Relaxed structures from a DFT study of these cases:
- Zn in place of one Ti atom 0.4 Å below the Si/Ti-terminated TiSi(210) surface; axes b < c < a
- Zn in place of one Ti atom 0.8 Å below the Si/Ti-terminated TiSi(210) surface; axes b < c < a
- Zn in place of one Ti atom 3.1 Å below the Si/Ti-terminated TiSi(210) surface; axes b < c < a
- Zn in place of one Ti atom 5.1 Å below the Si/Ti-terminated TiSi(210) surface; axes b < c < a

They can include metastable forms, forms that only their symmetry keeps from distorting, and reference structures, such as a clean host or a free molecule. Many lattices were held, and may come from another functional. Learned potentials proposed many of the starting structures, and made any amorphous part.

A slab (40 Si, 39 Ti and 1 Zn atoms), relaxed in rev-vdW-DF2 with the first 24 atoms held:
80
Lattice="10.9641 0 0 -4.5495 8.8918 0 0 0 24" pbc="T T F"
Si 2.249 3.132 5.5
Si 7.063 4.437 5.5
Si -0.026 7.578 5.5
Si 4.788 8.883 5.5
Ti 0.701 1.08 5.642
Ti 4.493 4.382 5.642
Ti -1.574 5.526 5.642
Ti 2.218 8.828 5.642
Ti 3.853 1.25 6.136
Ti 8.75 2.393 6.136
Ti 1.578 5.696 6.136
Ti 6.475 6.839 6.136
Si 6.18 2.338 6.278
Si 0.03 3.644 6.278
Si 3.905 6.785 6.278
Si -2.245 8.089 6.278
Si -0.157 1.901 7.926
Si 4.657 3.206 7.926
Si -2.432 6.347 7.926
Si 2.382 7.652 7.926
Ti 2.087 3.151 8.068
Ti 6.984 4.295 8.068
Ti -0.188 7.597 8.068
Ti 4.709 8.741 8.068
Ti 1.443 0.03 8.57
Ti 6.355 1.152 8.572
Ti -0.83 4.476 8.58
Ti 4.076 5.598 8.578
Si 3.775 1.108 8.694
Si 8.594 2.409 8.701
Si 1.497 5.559 8.698
Si 6.317 6.853 8.701
Si 2.263 1.974 10.349
Si 8.413 0.679 10.369
Si 6.137 5.123 10.371
Si -0.008 6.427 10.368
Ti -0.311 1.926 10.5
Ti 4.582 3.07 10.493
Ti -2.587 6.368 10.497
Ti 2.316 7.515 10.491
Ti 7.759 3.245 10.98
Ti 1.69 4.38 10.973
Ti 5.474 7.686 10.979
Ti -0.592 8.836 10.971
Si 6.2 1.2 11.136
Si -0.878 4.332 11.15
Si -3.164 8.772 11.135
Si 3.924 5.64 11.152
Si -0.136 0.766 12.763
Si 3.756 3.875 12.772
Si -2.413 5.222 12.763
Si 1.468 8.342 12.753
Ti 2.178 1.838 12.91
Ti 8.242 0.725 12.964
Ti 5.968 5.163 12.971
Ti -0.09 6.294 12.963
Ti 5.363 2.02 13.425
Ti -0.722 3.16 13.446
Ti 3.051 6.453 13.447
Ti -3.01 7.612 13.431
Si 1.539 4.363 13.533
Si 5.354 7.605 13.545
Si 7.649 3.167 13.556
Si -0.729 8.833 13.57
Ti -0.187 0.631 15.276
Ti 3.619 3.93 15.28
Ti -2.456 5.131 15.274
Ti 1.363 8.369 15.265
Si 1.281 2.788 15.402
Si -0.93 7.183 15.423
Si 3.928 8.373 15.44
Si 6.212 3.92 15.46
Zn 2.811 0.864 15.72
Ti 7.88 1.903 15.702
Ti 0.687 5.29 15.692
Ti 5.6 6.348 15.683
Si 5.227 1.856 16.083
Si -0.925 3.201 16.132
Si 2.988 6.29 16.117
Si -3.203 7.592 16.118

A slab (40 Si, 39 Ti and 1 Zn atoms), relaxed in rev-vdW-DF2 with the first 24 atoms held:
80
Lattice="10.9641 0 0 -4.5495 8.8918 0 0 0 24" pbc="T T F"
Si 2.249 3.132 5.5
Si 7.063 4.437 5.5
Si -0.026 7.578 5.5
Si 4.788 8.883 5.5
Ti 0.701 1.08 5.642
Ti 4.493 4.382 5.642
Ti -1.574 5.526 5.642
Ti 2.218 8.828 5.642
Ti 3.853 1.25 6.136
Ti 8.75 2.393 6.136
Ti 1.578 5.696 6.136
Ti 6.475 6.839 6.136
Si 6.18 2.338 6.278
Si 0.03 3.644 6.278
Si 3.905 6.785 6.278
Si -2.245 8.089 6.278
Si -0.157 1.901 7.926
Si 4.657 3.206 7.926
Si -2.432 6.347 7.926
Si 2.382 7.652 7.926
Ti 2.087 3.151 8.068
Ti 6.984 4.295 8.068
Ti -0.188 7.597 8.068
Ti 4.709 8.741 8.068
Ti 1.442 0.027 8.575
Ti 6.352 1.153 8.574
Ti -0.833 4.476 8.573
Ti 4.076 5.6 8.576
Si 3.772 1.113 8.694
Si 8.594 2.407 8.699
Si 1.495 5.557 8.693
Si 6.316 6.852 8.701
Si 8.413 0.676 10.368
Si 2.265 1.975 10.359
Si 6.135 5.12 10.366
Si -0.008 6.425 10.363
Ti -0.308 1.923 10.498
Ti 4.578 3.071 10.498
Ti -2.585 6.366 10.491
Ti 2.322 7.503 10.5
Ti 7.756 3.245 10.976
Ti 1.686 4.382 10.958
Ti 5.472 7.677 10.987
Ti -0.591 8.836 10.972
Si 6.2 1.205 11.141
Si -0.882 4.327 11.135
Si -3.162 8.767 11.139
Si 3.929 5.622 11.16
Si 1.476 8.332 12.746
Si -0.138 0.764 12.756
Si 3.762 3.899 12.836
Si -2.398 5.225 12.76
Ti 2.202 1.81 12.926
Ti 8.242 0.719 12.966
Ti 5.99 5.169 12.957
Ti -0.078 6.282 12.95
Ti -0.712 3.161 13.433
Ti -2.996 7.614 13.446
Ti 5.366 1.999 13.452
Si 7.657 3.166 13.538
Si 1.536 4.384 13.51
Ti 3.065 6.468 13.457
Si -0.722 8.807 13.544
Si 5.374 7.591 13.554
Ti 1.358 8.35 15.25
Ti -0.175 0.638 15.264
Ti -2.414 5.09 15.269
Si 1.324 2.752 15.355
Si 6.254 3.928 15.427
Si -0.929 7.186 15.447
Si 3.946 8.401 15.439
Ti 2.997 0.872 15.688
Ti 7.902 1.941 15.703
Zn 3.67 3.902 15.661
Ti 0.733 5.304 15.678
Ti 5.639 6.376 15.718
Si -0.875 3.198 16.115
Si -3.159 7.664 16.126
Si 5.349 1.801 16.162
Si 3.027 6.363 16.183

A slab (40 Si, 39 Ti and 1 Zn atoms), relaxed in rev-vdW-DF2 with the first 24 atoms held:
80
Lattice="10.9641 0 0 -4.5495 8.8918 0 0 0 24" pbc="T T F"
Si 2.249 3.132 5.5
Si 7.063 4.437 5.5
Si -0.026 7.578 5.5
Si 4.788 8.883 5.5
Ti 0.701 1.08 5.642
Ti 4.493 4.382 5.642
Ti -1.574 5.526 5.642
Ti 2.218 8.828 5.642
Ti 3.853 1.25 6.136
Ti 8.75 2.393 6.136
Ti 1.578 5.696 6.136
Ti 6.475 6.839 6.136
Si 6.18 2.338 6.278
Si 0.03 3.644 6.278
Si 3.905 6.785 6.278
Si -2.245 8.089 6.278
Si -0.157 1.901 7.926
Si 4.657 3.206 7.926
Si -2.432 6.347 7.926
Si 2.382 7.652 7.926
Ti 2.087 3.151 8.068
Ti 6.984 4.295 8.068
Ti -0.188 7.597 8.068
Ti 4.709 8.741 8.068
Ti 1.441 0.033 8.582
Ti 6.351 1.147 8.561
Ti -0.834 4.47 8.585
Ti 4.08 5.598 8.579
Si 3.77 1.112 8.69
Si 8.594 2.393 8.706
Si 1.496 5.559 8.695
Si 6.32 6.857 8.704
Si 8.431 0.705 10.428
Si 2.278 1.981 10.37
Si 6.141 5.125 10.372
Si -0.011 6.422 10.368
Ti -0.291 1.929 10.478
Ti 4.587 3.071 10.487
Ti -2.583 6.371 10.505
Ti 2.31 7.505 10.466
Ti 7.758 3.255 10.988
Ti 1.699 4.394 10.976
Ti 5.499 7.693 10.988
Ti -0.569 8.839 10.961
Si 6.209 1.219 11.131
Si -3.138 8.786 11.148
Si -0.873 4.319 11.157
Si 3.929 5.66 11.151
Si -0.172 0.775 12.737
Si 1.503 8.335 12.733
Si 3.779 3.888 12.762
Si -2.398 5.239 12.775
Ti 2.214 1.825 12.965
Ti 5.998 5.177 12.974
Ti -0.069 6.27 12.962
Ti -2.986 7.632 13.447
Zn 8.145 0.668 13.511
Ti 5.385 2.013 13.456
Ti -0.705 3.173 13.479
Si 1.571 4.359 13.546
Ti 3.088 6.466 13.459
Si -0.694 8.807 13.535
Si 7.662 3.2 13.595
Si 5.398 7.604 13.567
Ti -0.177 0.676 15.289
Ti 3.635 3.948 15.273
Ti -2.442 5.113 15.286
Ti 1.39 8.414 15.261
Si -0.911 7.206 15.429
Si 1.356 2.753 15.457
Si 6.214 3.969 15.483
Ti 2.998 0.859 15.676
Ti 0.711 5.298 15.689
Ti 5.641 6.411 15.708
Ti 7.901 1.996 15.823
Si 3.977 8.411 15.805
Si 5.283 1.88 16.133
Si -0.881 3.233 16.146
Si 3 6.303 16.125
Si -3.151 7.677 16.107

A slab (40 Si, 39 Ti and 1 Zn atoms), relaxed in rev-vdW-DF2 with the first 24 atoms held:
80
Lattice="10.9641 0 0 -4.5495 8.8918 0 0 0 24" pbc="T T F"
Si 2.249 3.132 5.5
Si 7.063 4.437 5.5
Si -0.026 7.578 5.5
Si 4.788 8.883 5.5
Ti 0.701 1.08 5.642
Ti 4.493 4.382 5.642
Ti -1.574 5.526 5.642
Ti 2.218 8.828 5.642
Ti 3.853 1.25 6.136
Ti 8.75 2.393 6.136
Ti 1.578 5.696 6.136
Ti 6.475 6.839 6.136
Si 6.18 2.338 6.278
Si 0.03 3.644 6.278
Si 3.905 6.785 6.278
Si -2.245 8.089 6.278
Si -0.157 1.901 7.926
Si 4.657 3.206 7.926
Si -2.432 6.347 7.926
Si 2.382 7.652 7.926
Ti 2.087 3.151 8.068
Ti 6.984 4.295 8.068
Ti -0.188 7.597 8.068
Ti 4.709 8.741 8.068
Ti 1.453 0.034 8.582
Ti 6.356 1.157 8.578
Ti -0.835 4.477 8.579
Ti 4.061 5.586 8.562
Si 3.779 1.117 8.7
Si 8.594 2.419 8.691
Si 1.487 5.558 8.697
Si 6.33 6.848 8.7
Si 8.363 0.733 10.35
Si 2.269 1.975 10.371
Si 6.139 5.105 10.364
Si -0.018 6.426 10.368
Ti -0.312 1.928 10.504
Ti 4.579 3.076 10.492
Ti -2.596 6.377 10.492
Ti 2.298 7.512 10.489
Zn 5.351 7.784 10.893
Ti 7.744 3.245 10.969
Ti 1.673 4.378 10.98
Ti -0.575 8.841 10.976
Si -0.893 4.331 11.146
Si 6.183 1.21 11.152
Si 3.923 5.639 11.152
Si -3.167 8.792 11.158
Si -0.127 0.823 12.789
Si 3.749 3.884 12.763
Si -2.414 5.238 12.762
Si 1.497 8.325 12.764
Ti 8.251 0.732 12.964
Ti 2.209 1.823 12.982
Ti 5.96 5.169 12.958
Ti -0.072 6.272 12.963
Ti 5.349 2.012 13.442
Ti -0.728 3.184 13.453
Si 7.643 3.169 13.542
Ti 3.08 6.449 13.46
Ti -2.98 7.611 13.467
Si -0.708 8.799 13.546
Si 1.554 4.353 13.553
Si 5.36 7.634 13.554
Ti -0.181 0.655 15.288
Ti 3.627 3.936 15.272
Ti -2.455 5.099 15.27
Ti 1.352 8.374 15.272
Si 6.209 3.934 15.438
Si 1.342 2.75 15.469
Si -0.933 7.186 15.454
Si 3.935 8.382 15.457
Ti 2.974 0.84 15.685
Ti 7.906 1.923 15.684
Ti 0.704 5.29 15.706
Ti 5.628 6.367 15.696
Si 5.275 1.85 16.11
Si -0.901 3.207 16.121
Si 3.001 6.295 16.128
Si -3.178 7.65 16.121
